We ran optB88-vdW//rev-vdW-DF2 on the reaction Ir(EtCp)* + O* → Ir* + cyclo[C(CH2CH3)(O)CHCHCHCH]* on Ir(100) (remark: this method puts whole depositions too far uphill) and found that its ΔE$_{rxn}$ (species adsorbed separately) is 0.71 eV.